Computed values

crystal  system  method  remark  result
NiSi (MnP-type), (110) twin boundary, Cu on Si site  on the Si site under the strongest compression, 1 solute/0.68 nm²  r²SCAN  not checked against measurements  E_seg vs. substitutional solute in bulk NiSi (E_seg < 0: segregation favored) -0.66 eV
rutile TiO2 codoped with 1 B_Ti and 1 F_O per 8 f.u.  lowest in energy of the arrangements tried, cell shape and volume relaxed, space group P1  r2SCAN+rVV10  not checked against measurements  O contribution to the valence band maximum 0.94; relative contribution of Ti orbitals to the CB edge 0.95